First-principles data

Formula, Space group, Case, Method, Remark, Result, measured
stishovite (SiO2), P42/mnm, "(001) surface, 6.7 Å film", PBE, -, electron affinity 4.58 eV, "SiO2 (amorphous): electron affinity = 0.9 eV (300 K, approximate)"
ordered Ga0.75Al0.25P0.75As0.25(010) slab, "Cm, no. 8", 3.9 Å film, LDA, -, calculated band gap 1.85 eV, -
ordered In0.75Al0.25P0.75Sb0.25, "Aem2, no. 39", -, PBEsol, -, volume 25.9 Å³ per atom, -
Na1 P1 Sn1, "P63mc, no. 186", "Bi_Sn defect, 1 in 8", r²SCAN, -, lattice constant a 3.935 Å; lattice constant c 11.64 Å; mean distance from the doped site to its 3 nearest neighbours 2.677 Å; change in volume per atom 1.677 %, -
Pb3 Se2 Sn1 Te2(100) slab, "C2/m, no. 12", 21.6 Å film, PBE, -, electron affinity 3.64 eV, -
Mg1 S3 Zn2, "P3m1, no. 156", -, LDA, -, calculated smallest direct gap 2.394 eV, -
Mg1 Ru1 Sn4, "I4/mcm, no. 140", "Va_Mg^× defect, 24-atom cell, from the pure elements", SevenNet-l3i5 (machine-learned potential), -, formation energy 0.54 eV, -
C1 In2 S1(11-20) slab, "R3m, no. 160", 7.7 Å film, PBE, -, surface energy 0.73 J/m², -
Cd1 Mg1 O3 Zn1, "P-3m1, no. 164", "Cd_Mg^× defect, 48-atom cell", LDA, -, calculated widest gap near the Fermi level 0.418 eV; calculated gap between filled and empty levels 0.418 eV, -
In3Ga2As5, Imm2, -, r²SCAN, doubtful: the gap is so narrow that the bands may be inverted, mean electron effective mass 0.02 electron masses, "Ga0.4In0.6As (alloy, F-43m): electron mass = 0.038 m_e (300 K, n-type, n = 1e18 to 1e19 cm-3, infrared reflectivity)"
ordered WSe1.5Te0.5, "P3m1, no. 156", "P_Te defect, 25% P", r2SCAN+rVV10, "doubtful: the moment doesn't fit the electron count, so bands are partly filled on this k-mesh", net spin moment of the cell 0.689 μB; largest spin moment on one atom 0.136 μB, -
ordered Hf0.25Ti0.75O2, "I-42m, no. 121", -, PBEsol, -, density 6.184 g/cm³; mean distance to the nearest neighbour 1.900 Å; lattice constant a 4.843 Å; lattice constant c 10.31 Å; mean distance from Hf to its 4 nearest neighbours 2.072 Å; mean distance from Ti to its 4 nearest neighbours 1.895 Å, -